Q: What does DFT (r2SCAN) give for As in place of Si at the coincidence heterointerface of tetragonal MoSi₂(110) and TiN(001) (solute occupying the most open Si site, one per 1.06 nm², surface cells matched 6:12, rotated by 1.7°, TiN strained 2.7% and -3.8%) (remark: not checked against measurements; an idealized interface, with no sites tried inside the TiN)?
A: The impurity segregation energy with respect to a substitutional lattice site in bulk MoSi₂ (negative if bound) is -0.69 eV.

Q: What does DLPNO-CCSD(T)/CBS//B3LYP-D4 plus ωB97M-V/SMD solvation give for the aqueous cleavage of the Si-Si bond of SiF3-SiH3 (a cluster model of silicon) by F⁻ with NH4⁺ (3 further explicit waters, etchant at 1 mol/L, its parts already together, associative path) (remark: this method missed its lab check)?
A: The Gibbs free energy of the product complex relative to the separated reactants at 25 °C is -127.6 kJ mol⁻¹.

Q: What does harmonic transition-state theory on RPBE//rev-vdW-DF2 give for the decomposition of adsorbed CoCl₂ to adsorbed CoCl and adsorbed Cl on silicon-terminated CoSi₂(111) with 16.1 preadsorbed silicon atoms per square nanometer (1.12 nm² surface supercell)?
A: The log10(k_rev/s⁻¹) at 300 °C, per site at unit coverages is 3.6 and the log10 of the reactive uptake coefficient per gas-surface collision at T = 300 °C is 0.0.

Task: estimate the r2SCAN+rVV10 result for SF6 adsorbed on fluorinated anatase TiO2(101), with 5.2 terminal F and 5.2 bridging F per nm² (coverage 0.86 per nm², intact).
Answer: smallest interatomic distance between non-bonded adsorbate F and surface Ti atoms 3.58 Å and largest Δr(S–F) upon adsorption 0.009 Å

Q: What does harmonic transition-state theory on r2SCAN+rVV10//rev-vdW-DF2 give for the reaction AlH(CH₃)₂* → AlH(CH₃)* + CH₃* on the Al/Co termination of CoAl(110) precovered by Cl at 6.6 per nm² (0.91 nm² surface supercell) (remark: the same calculation in rev-vdW-DF2 missed its lab check on clean surfaces' barriers; a bond is so stretched that an adsorbate may be little more than its pieces; an adsorbed state may be short-lived; the barrier may be too high, as the path starts above the reactants' lowest state; the slab's lower magnetic state isn't used; further bonds break past the saddle)?
A: The log10(k_rev/s⁻¹) at 300 °C, per site at unit coverages is 6.8.

Task: estimate the hybrid DFT (HSE06) result for interstitial hydrogen near the interface between amorphous Y₂O₃ and the underlying amorphous SiO₂ (3.9 Å inside a-SiO₂ from interface 1, coordinated by 1 O (q = +1) or 1 Si (q = -1)) (remark: one site in one model).
Answer: total spin magnetization in charge state +1 0.00 μ_B, shortest bond length of the H atom, to O, charge state +1 1.009 Å and intrinsic atomic orbital (IAO) partial charge of H in charge state +1 0.43 e

Q: What does r2SCAN molecular dynamics give for one impact of a neutral 50 eV Ar atom on initially adsorbate-free p(2×2) asymmetric-dimer Si(100) slab with F added at an areal density of 13.5 nm⁻² (incident 30° off normal, on a line 1.53 Å from F 1.0 Å above the top and 1.74 Å from F 0.9 Å above the top, slab at 0 K, depth measured down from the highest host atom, negative above it) (remark: one trajectory, not a mean)?
A: The projectile depth at 27 fs is -0.99 Å, the projectile depth at 32.3 fs is -0.49 Å, the projectile depth at 36.2 fs is -0.20 Å, the projectile depth at 74.3 fs is 1.29 Å, the projectile depth at 226.9 fs is 1.53 Å and the projectile depth at 319.3 fs is 0.52 Å.

Q: What does DD-PBE0 on HSE06 geometries give for Hf on Ga's site next to interstitial O in beta-Ga2O3 (C2/m) (charge 0, spin 1/2, on the Ga site with 6 O at a mean 2.00 Å, about C1 symmetry, nucleus: Hf with 7 O at 2.04 to 2.22 Å, part of the defect, 2.08 Å from the atom with the most spin) (remark: this charge is never the stable one; the isotropic part lacks core polarization)?
A: The Hf-177 isotropic HFCC is -28.7 MHz and the ¹⁷⁷Hf dipolar HFC A_dip (A∥ = A_iso + 2A_dip) is -0.75 MHz.